## MgZnSnO4 (P4122)
G0W0 from r²SCAN (with r²SCAN's spin-orbit coupling added) results
minimum vertical band gap from one-shot GW with spin-orbit coupling: 4.91 eV
calculated difference between the direct and fundamental band gaps (G0W0+SOC): 0.18 eV

## LaZn3Si(1 1 0) (I4mm)
DFT-PBEsol results
surface energy: 1.3 J m⁻²

## Hf4ZrN6 (Cmcm), (130) surface
DFT-r2SCAN results
work function Φ: 2.3 eV

## alpha-Zr (P63/mmc)
DFT-PBEsol results
compression modulus: 99 GPa
measured: bulk modulus 95.3 GPa (hcp, 298 K, self-consistent average of single-crystal elastic constants)

## Sr2La2O5 (Cmcm)
DFT-PBEsol results
volume: 17 Å³ per atom

## AgRuTe4 (P2/m), elements: metals
DFT-r2SCAN results
remark: another defect is cheaper
minimum swap energy ΔE_swap over pairs of unlike atoms: 1.28 eV

## LaP7 (P21/c), Ga on P's site
the study of a defect (r²SCAN, along one configuration coordinate) results
full width at half maximum of the defect emission at 300 K: 0.33 eV
defect electron-phonon coupling strength (Huang-Rhys S): 21.3

## Al15Ge16WO48 (P312)
DFT-r2SCAN results
volume: 12 Å³ per atom

## Pb2S5 (P1)
a search for surface states (r²SCAN+rVV10) results
remark: a learned potential puts a cut that couldn't be used 0.06 J/m² lower; a narrow gap among heavy atoms, without spin-orbit coupling
calculated portion of the bandgap spanned by surface states: 0.77 eV

## BaSn2S5 (Pccn)
DFT-r2SCAN results
E_form: -1.0 eV atom⁻¹

## Lu5Si3 (P63/mcm)
DFT-r2SCAN results
G-modulus: 68 GPa
Young's modulus E: 162 GPa

## Y4Ag (I4/m)
DFT-r2SCAN results
largest atomic magnetic moment: 0.08 μB
μ0M: 0.00 T
absolute spin polarisation at the Fermi level: 0.00 %
E(lowest non-FM order) − E(FM): -7 meV per magnetic atom

## Ir32PdIn15B32 (C2/m)
DFT-r2SCAN results
E_form: -0.3 eV atom⁻¹

## ZrSnO4 (P2/c)
DD-r²SCANH with spin-orbit coupling results
DD-r²SCANH direct–fundamental gap difference Eg,dir − Eg: 0.17 eV

## Pd3In2As (Cmcm)
DFT-r2SCAN results
volume: 19 Å³ per atom

## Sc2Zr3N4(4 0 -1) (C2/m)
DFT-r2SCAN results
surface energy: 1.6 J m⁻²

## strontium tungsten oxide (P4/nbm)
DFT-HSE06 results
calculated bandgap: 5.4 eV

## TlGa7Al24N32 (Cm), (110) surface
DFT-r2SCAN results
surface energy: 2.2 J m⁻²

## YAl31Sb16P16 (C2)
HSEsol results
calculated fundamental gap including spin–orbit effects: 1.64 eV
calculated density: 3.59 g/cm3
E_hull (compound itself excluded from the hull): 65 meV per atom

## orthorhombic magnesium silicon nitride(1 0 0) (Pna21)
r²SCAN+rVV10 results
electron affinity χ from a semilocal functional: 0.97 eV
semilocal ionization energy: 5.72 eV

## Zn8Ta7NbO28 (Cm)
r²SCANh results
calculated bandgap: 4.8 eV

## CdBi (C2/m)
r²SCAN+D4 results
remark: with spin-orbit coupling
E_hull (compound itself excluded from the hull): 51 meV per atom

## Ca3NF3(2 1 0) (Pm-3m)
r²SCAN+rVV10 results
surface energy: 1.0 J m⁻²

## BaGaGe (P63/mmc)
DFT-r2SCAN results
magnetic moment per atom: 0.0 μB per atom